Simulation summary

| Crystal | Space group | Case | Theory | Calculated lowest direct band-gap energy E_dir [eV] |
|---|---|---|---|---|
| ZrMo₂O₈ | C2/m, No. 12 | -0.8% uniaxial deformation along [001] | HSE06+D3(BJ) | 4.453 |